Calculations on LiLa$_4$Tl$_3$ intermetallic in Im$\bar{3}$m with r²SCAN yield a net spin moment of 0.22 μ_B/atom.
With r²SCAN, we obtain for FeAlGe in I4mm a net spin moment of 0.00 μ_B/atom.
Calculations on Ga$_4$Cd$_6$Cu$_3$LiS$_{14}$ in C2 with r²SCAN yield a net spin moment of 0.00 μ_B/atom.
Calculations on the vanadium telluride V$_{57}$Te$_7$ in Im$\bar{3}$m with r²SCAN (remark: the magnetic order is undecided) yield a net spin moment of 0.00 μ_B/atom.
With r²SCAN, we obtain for Sc$_5$SiN$_5$ in P4/mmm a net spin moment of 0.00 μ_B/atom.
Calculations on BaY$_2$Pd$_3$ intermetallic in P4/mmm with r²SCAN yield a net spin moment of 0.00 μ_B/atom.
Calculations on SrSnTe2 in Fd-3m with HSEsol yield a net spin moment of 0.00 μ_B/atom.
With r²SCAN+rVV10, we obtain for the potassium carbide KC$_8$ in Fddd a net spin moment of 0.00 μ_B/atom.
Calculations on Sm$_6$Os$_5$Be$_7$ intermetallic in P6$_3$/mcm with r²SCAN (remark: 4f moments left out) yield a net spin moment of 0.00 μ_B/atom.
With r²SCAN+rVV10, we obtain for Be$_4$PoSe$_3$ in P3m1 a net spin moment of 0.00 μ_B/atom.
Calculations on the lithium nickel oxide Li$_2$Ni$_{31}$O$_{32}$ in P$\bar{3}$m1 with r²SCAN+U yield a net spin moment of 0.03 μ_B/atom.
With r²SCAN+rVV10, we obtain for Al4Cr5Se12 in P2/m (remark: the magnetic order is undecided) a net spin moment of 0.86 μ_B/atom.